| crystal | system | functional | remark | result |
|---|---|---|---|---|
| gaseous RhCl3⁻ | quartet, anion of: rhodium trichloride | ωB97X-D3(BJ) | a ground state's spin is unsure | zero-point energy correction 0.072 eV |
| SiO2(101) surface (α-cristobalite) bearing 4.9 OH/nm² as single silanols | reaction O-SiHCl2* + H2O + H2O → O-SiHCl(OH)* + HCl + H2O (co-reactant's ligand exchange; following O-H* + SiHCl3 → O-SiHCl2* + HCl; the grafted Si is bonded to one O of the surface), surface supercell of 1.63 nm² | r2SCAN+rVV10 | - | zero-point correction to Ea from the adsorbed state -0.06 eV; ZPE contribution to the saddle-point energy relative to the separated reactants 0.18 eV; zero-point correction to the co-adsorption energy of both molecules before reaction 0.23 eV; zero-point vibrational contribution to the energy of reaction, from isolated reactants to isolated products -0.02 eV |
| a-InGaZnO4 with OH coverage of 6.9 nm⁻² | C atom (bonded to H and 2 C; one of 4 alike) of intact adsorbed InCp, coverage = 0.86/nm2 | r2SCAN on r2SCAN+rVV10 geometries | one small patch, and a learned potential made the glass; the surface is metastable, as it has a lower form; partly dissociated, with a bond stretched by over 18% | ground-state Bader charge of C 0.01 e; final-state Bader charge of C, including the core-hole charge -1.24 e; screening electrons gained by the adsorbate with the core hole (Bader count, which overstates charge transfer) 0.18; difference between the highest and lowest initial-state C 1s shifts of like atoms 0.23 eV |
| monoclinic (P21/c) Hf0.5Zr0.5O2 with Eu on 6.25% of the cation sites and compensating vacancies on 1.56% of the O sites | stress-free, one quasi-random Hf15Zr15Eu2O63 cell | r2SCAN+rVV10 | - | beta angle of the monoclinic unit cell 99.0 deg; volume per cation site 35.14 Å^3 |